DFT results

[HSE06 hybrid DFT] α-aluminium oxide, Zr-La pair (ZrAl–LaAl), lowest-energy structure taken separately for each charge (remark: not checked against measurements): (+1/0) thermodynamic transition level above the valence band edge = 6.15 eV, rate of change with pressure of ET − EV for the (+1/0) level = 12 meV/GPa, d(EC − ET)/dp, +1/0 level = 39 meV/GPa
[r2SCAN meta-GGA] a-In-Ga-O (cation ratio In:Ga = 1:1), In atom (bonded to 6 O; 3.06 Å from the defect) at interstitial H (charge -1; as a hydroxyl; nearest metals Ga at 2.6 Å, In at 2.7 Å, In at 2.9 Å, In at 2.9 Å and Ga at 2.9 Å) (remark: such values missed their lab check, which had only other elements; a learned potential made the glass; metals trap two of the electrons, and in HSE06 such forms are almost never as stable as charge +1): ¹¹⁵In nuclear quadrupole coupling constant (C_Q) = -159 MHz, electric field gradient asymmetry parameter = 0.11
[PBEsol on HSE06 geometries] zinc-blende gallium(III) arsenide, vacancy-Se pair (VGa–SeAs), charge 0, spin 1, about Cs symmetry, nucleus: Se with 3 Ga at 2.47 to 2.48 Å, part of the defect, 3.89 Å from the atom with the most spin (remark: the ground state is unsure; rough, as it's sensitive to the k-mesh; the isotropic part lacks core polarization; in a test radical the isotropic part was over 25% off the all-electron value): Fermi contact hyperfine parameter a of ⁷⁷Se = 0.48 MHz, ⁷⁷Se anisotropic HFCC A_dip (A∥ = A_iso + 2A_dip) = 3.21 MHz
[r2SCAN meta-GGA] single interstitial Ni atom in a-HfAl₂O₅, q = 0 e, averaged over the simulation cells (remark: not checked against measurements; a learned potential made the glass): ΔE‡ for 10 Å migration from the lowest-energy site = 1.99 eV
[DFT (PBEsol)] α-cristobalite SiO2(101) with 4.9 single silanols per nm², band of the La-O stretch of O bonded to Hf and La (mixed with the skeletal bend at Hf bonded to three N and O; 2 modes per cell) at the reacting site after the step La-O-H* + Hf(NMe2)4 → La-O-Hf(NMe2)3* + HNMe2 (earlier: LaCp3 binds at O-H and loses Cp as CpH, then H2O replaces the grafted group's Cp with OH, releasing CpH (twice)), 1.6 nm² cell (remark: such values missed their lab check in r2SCAN+rVV10; another conformer than in r2SCAN+rVV10; other bonds also changed, which the equation doesn't show; the product may have lower forms; less sure, as it couples to atoms that were held): harmonic freq. (intensity-weighted avg.) = 442 cm⁻¹
[optB86b-vdW on r2SCAN geometries] cubic purple gold [Fm-3m], Os diffusing by the vacancy mechanism, Al sublattice, paired with V_Al, rich limits at the elemental references or the onset of spontaneous vacancy formation, other compounds not considered (remark: the same calculation in r2SCAN missed its lab check; diffusion in real samples may be far faster): Ea for diffusion, equilibrium cv, Au-rich = 1.69 eV, Ea for diffusion, equilibrium cv, Al-rich = 2.35 eV
[HSE06+D3(BJ)//r2SCAN+rVV10] one Sn atom adsorbed on Si(111) with each topmost Si atom capped by a single Cl (remark: the same calculation in r2SCAN+rVV10 missed its lab check on metal adatoms; the adatom is metastable, as it's lower once it enters or rearranges the surface; D3's coefficients switch near this geometry): adsorption energy relative to the free atom (negative = bound) = -1.046 eV
[HSE06 hybrid DFT] tetragonal strontium titanium oxide [I4/mcm], Pd-for-Ti substitution (PdTi), charge -1, spin 1/2, about C1 symmetry, nucleus: O with 1 Ti at 1.82 Å, 1 Pd at 2.13 Å and 3 Sr at 2.56 to 2.76 Å, 2.13 Å from the atom with the most spin, mean of 2 alike (remark: some of the distortion may be the host's own): site-projected net spin of p character (PAW sphere) = 0.093 electrons
[r2SCAN+rVV10//rev-vdW-DF2] the reaction HCHO* → CH2* + O* on Mo(110) precovered with 6.2 Br per nm², 1.12 nm² cell (remark: the same calculation in rev-vdW-DF2 missed its lab check on clean surfaces' barriers): activation barrier relative to the adsorbed reactant = 0.32 eV, ETS − E(separately adsorbed products) = 2.24 eV, ΔEa,app (covered − clean), with gas-phase reference states = 0.56 eV
[LC-ωPBE-D3(BJ)/SMD//B3LYP-D4] H₂F₃⁻-induced splitting of the Si–N bond of the water-solvated silicon nitride cluster Si(NH₂)(OH)₂-NHSiH₃, with 3 extra explicit water molecules and 1 M etchant, via an associative route (remark: this method missed its lab check): G(reactant complex) − G(separated reactants) at 25 °C = 1.2 kJ/mol, free energy of the Si–F bond-forming transition state TS1 relative to the isolated reactants at 25 °C = 16.7 kJ/mol, Gibbs free energy at 25 °C of adduct intermediate Int1 referenced to the infinitely separated reactants = -34.3 kJ/mol, ΔG of TS2 vs. separated reactants (H transfer, 25 °C) = -3.6 kJ/mol, free energy of intermediate 2 (an adduct) with respect to the isolated reactants at 25 °C = -30.0 kJ/mol, G(TS3, Si-N breaking) − ΣG(isolated reactants) at 25 °C = 4.9 kJ/mol
[DD-PBE0 on HSE06 geometries] zinc-blende InP [F-43m], Ga on P's site, charge 0, spin 1, about C3v symmetry, nucleus: P with 4 In at 2.56 to 2.57 Å, 4.18 Å from the atom with the most spin, mean of 6 alike (remark: the ground state is unsure; the isotropic part lacks core polarization): ³¹P isotropic hyperfine interaction a_iso = 32.4 MHz, ³¹P anisotropic hyperfine coupling constant b (A∥ = a + 2b) = 12.5 MHz
[HSE06 on r2SCAN geometries] a-In-Ga-O (cation ratio In:Ga = 2:1), Ga atom (with a share of the trapped electrons; neighbours O at 1.88, 1.91, 1.95 and 2.11 Å; nearest metal Ga at 2.49 Å; 2.09 Å from the defect) at an O vacancy holding one H (charge -1; as H on metal; the missing O was bonded to 2 In and 2 Ga; nearest metals In at 1.9 Å, Ga at 2.1 Å, In at 2.2 Å, Ga at 2.3 Å and Ga at 3.4 Å) (remark: such values missed their lab check; a learned potential made the glass; it may ionize in a larger cell; metals trap two of the electrons, and in HSE06 such forms are almost never as stable as charge +1; includes a lasting rearrangement of the glass): ⁷¹Ga quadrupole coupling constant (C_Q) = -17.4 MHz, electric field gradient asymmetry parameter = 0.69
[rev-vdW-DF2//r2SCAN+rVV10] NiCl₂(10-14) with one added NiCl₂ unit, reaction Ni* + 2 Cl* + 2 THF(g) → NiCl2(THF)2(g) at the added Ni atom (originally bonded to 4 Cl), in-plane supercell area: 1.44 nm2 (remark: not checked against measurements): overall reaction energy per removed atom = -0.32 eV
[r2SCAN meta-GGA] substitutional zinc on an ruthenium site in a-Ru₄₆W₂₈N₂₆, unweighted average over sites (remark: not checked against measurements; a learned potential made the glass; only 2 sites gave a value): E_sub with μ_Zn and μ_Ru set to the bulk elements = 0.05 eV
[RPBE on rescaled r2SCAN geometries] trigonal Pd₂Al₃ [P-3m1], freestanding 1.48 nm thick membrane with (11-20) surface orientation, made, number of atomic layers N = 7 (remark: this method missed its lab check on elements' work functions): work function = 4.57 eV
[RPBE//rev-vdW-DF2] reaction Mo(N(CH3)2)4* → Mo(CH3NCH2)(N(CH3)2)3* + H* on Si-terminated Mo5Si3(110) (remark: this method puts whole depositions too far uphill): surface reaction energy ΔE, each adsorbate in its own cell = 0.35 eV
[PBE0-D3(BJ) on r2SCAN+rVV10 geometries] vitreous TiSi₂O₆, one CH4 molecule, most stable site in a single supercell, center 3.01 Å from the nearest unperturbed host atom, shortest guest–host distance d(H–O) = 2.42 Å (remark: not checked against measurements; a learned potential made the glass): incorporation energy relative to the isolated gas species (negative if bound) = -0.33 eV
[DD-r2SCAN] monoclinic hafnium dioxide, H-In pair (Hᵢ–In_Hf), overall spin moment 1 μB when the defect charge is -1, 0 μB when it is -2, metastable arrangement when it is -1 (remark: one charge is never the lowest (negative U); the pair isn't bound at some charges; the host also self-traps holes; such values missed their lab check): photoluminescence linewidth at 0 K for recombination of a valence-band hole with the defect in charge state -2 = 0.57 eV
[HISS] an O vacancy with 2 N in place of 2 O beside it near the interface of amorphous HfO2 on amorphous SiO2, 1.2 Å into the amorphous HfO2 from interface 1 (remark: one site in one model; involves a charge at which two N have bonded as N2 or its anion; the defect moves or rebonds away from this site; an unsure charge correction; the same calculation in HSE06 missed its lab check): thermodynamic transition level ε(+6/+5) relative to the valence band maximum of amorphous HfO₂ = 2.09 eV
[r2SCAN+rVV10] Ti on the Cu sublattice at the coincidence-matched interface of Al-terminated θ-CuAl₂(001) and bilayer graphene, one solute atom per 1.08 nm², matched at 3:20 surface cells, rotated by 15°, graphene strained by 3.5% and -0.4% (remark: not checked against measurements; an idealized interface, with no sites tried inside the graphene; may depend strongly on the coverage): bulk-to-free-surface segregation energy of a substitutional solute, bulk CuAl₂ to CuAl₂ fracture surface (negative ⇒ segregation favoured) = -0.45 eV
[HISS] interstitial O in the near-interface region of the Al₂SiO₅/GaN(0001) system, 4.6 Å deep in amorphous Al₂SiO₅, from the N-face GaN(000-1) interface (no. 2), bonded to 2 Al and 1 O (charge 0) or to 2 Al (charge -2) (remark: one site in one model; a metastable level in HSE06; includes a wider rearrangement of the stack; the defect moves or rebonds away from this site; its depth differs with its charge; the same calculation in HSE06 missed its lab check): -1/-2 CTL relative to the GaN VBM = 1.37 eV
[r2SCAN meta-GGA] amorphous 3:1:2 indium-gallium-zinc oxide, O vacancy holding one H (charge +1) (remark: not checked against measurements; a learned potential made the glass; with the core hole its sign may differ; some sites aren't minima in HSE06; some sites include a lasting rearrangement of the glass): 1σ scatter in the initial-state O 1s XPS binding-energy shift among 21 sites, each averaged over the O within 4 Å of the defect, relative to the same atoms without it = 0.10 eV
[DFT (PBEsol)] cubic aluminum [Fm-3m], Ga randomly substituted for Al, N_defects/N_sites = 5.8/100: mass density = 3.02 g cm⁻³, relative volume difference from the pristine crystal with the same number of sites (uncertain by 0.5 percentage points or more) = 0.0 %
[RPBE] Ti substituting for Ni at the Σ5 (310)[001] symmetric tilt grain boundary in fluorite NiSi₂, A = 0.92 nm² per solute (remark: not checked against measurements; may depend strongly on the coverage; the fracture surfaces are metastable; the cut leaves faces that lie above the crystal's plain ones): change in Griffith work of interfacial separation per solute atom (Rice-Wang, negative if embrittling), solute kept at the site where cleavage finds it = 0.44 eV